DFT results

Crystal, System, Theory, Remark, Calculated doped-minus-undoped band gap difference using the host-like band edges [eV]
"SiC (polytype 4H, P63mc) with 7.6×10²⁰ cm⁻³ of Al impurities at 1.56% occupancy of the C sublattice", "periodic array of neutral dopants, site beside 4 Si (hexagonal), at the undoped r2SCAN lattice, site symmetry 3m, no spin-orbit coupling", LAK on r2SCAN geometries, "not checked against measurements; another form is close in energy, and other methods may prefer it", 0.095